First-principles data

La segregated at the Σ5 (210)[001] symmetric tilt grain boundary in bcc Mo, substituting for Mo on the boundary plane, one solute atom per 0.89 nm²; r²SCAN (remark: this method missed its lab check); segregation energy relative to a substitutional site in bulk Mo (negative = favorable segregation) -1.32 eV